Computed values

formula & symmetry & case & observed & theory & remark & highest-frequency Γ mode without LO–TO splitting [1/cm] \\
\hline
M'-type yttrium tantalate & - & - & highest zone-centre phonon = 818 cm⁻¹ (M' (modified monoclinic), powder, Raman-active modes only, Raman spectroscopy) & DFT-PBE & without LO-TO splitting & 786 \\
LiAgCl$_2$ & Pmn2$_1$ & - & - & DFT-PBE & without LO-TO splitting & 324 \\
Hg$_2$PCl & P3m1 & - & - & PBE+D4 & without LO-TO splitting & 285 \\
Sr$_2$Zr$_2$SSe$_5$ & Amm2 & - & - & SevenNet-l3i5 (machine-learned potential) & without LO-TO splitting & 345 \\
NbMo & Cmmm & under biaxial strain of +3% in the (100) plane & - & PET-OMat-S (machine-learned potential) & without LO-TO splitting & 208 \\
W$_3$GeSi$_5$ & Cm & - & - & PET-OMat-S (machine-learned potential) & without LO-TO splitting & 417 \\
CdTe$_2$ & Pa$\bar{3}$ & - & - & MACE-MPA-0+D3(BJ) (machine-learned potential) & without LO-TO splitting & 174 \\
HfGeO4 & I-4m2 & - & - & CHGNet 0.3.0 (machine-learned potential) & without LO-TO splitting & 669 \\
Ca$_2$La & Fd$\bar{3}$m & - & - & DFT-PBEsol & without LO-TO splitting & 247 \\
Ti$_2$Ga & P6$_3$/mmc & P = 7.5 GPa & - & PET-OMat-S (machine-learned potential) & without LO-TO splitting & 315 \\
CdHg$_3$S$_3$Se & Amm2 & - & - & DFT-PBE & without LO-TO splitting & 260 \\
InGa$_3$As$_2$Sb$_2$ & P3m1 & under biaxial strain of +1.6% in the (0001) plane & - & PET-MAD-S 1.6 (machine-learned potential) & without LO-TO splitting & 249 \\